{"formula": "cubic Y2O3", "case": "nickel dopant on an yttrium site, Y site in a shell of 6 O, mean radius 2.28 Å, charge states -2 and -3 with net moments of 1 μB and 0 μB respectively, the -2 state being metastable", "xc": "r²SCAN", "remark": "it has rearranged away from the named sites; such energies were too low in their lab check", "vertical photoionisation energy for electron release from charge state -3 [eV]": 1.72}
{"formula": "beta-Ga2O3", "sg": "C2/m", "case": "Br on O's site, on the O site with 3 Ga neighbours at a mean 1.91 Å, net spin 1 μB at charge +2 and 0 μB at charge +1", "xc": "HSE", "remark": "one charge is never the lowest (negative U); the host also self-traps holes; such energies were too low in their lab check", "vertical absorption energy for exciting a valence band electron to the defect at charge +2 [eV]": 1.62}
{"formula": "zinc-blende SiGe", "sg": "F-43m", "case": "P on Si's site next to a vacancy of Ge, an ordered alloy, net spin 0 μB at charge -1 and 1 μB at charge -2", "xc": "DD-r2SCAN", "remark": "the same atoms are lower as another defect; such values missed their lab check", "vertical photoionisation energy for electron release from charge state -2 [eV]": 0.26, "vertical emission energy for radiative hole capture at charge state -2 [eV]": 0.84}
{"formula": "alpha-quartz SiO2", "case": "complex formed by a vacant oxygen site and a germanium dopant on a silicon site, net spin moment: 1 μB for charge -1, 0 μB for charge -2", "xc": "HSE", "remark": "the same atoms are lower as another defect; such energies were too low in their lab check", "vertical photoionisation energy for electron release from charge state -2 [eV]": 1.97, "vertical emission energy for radiative hole capture at charge state -2 [eV]": 5.85}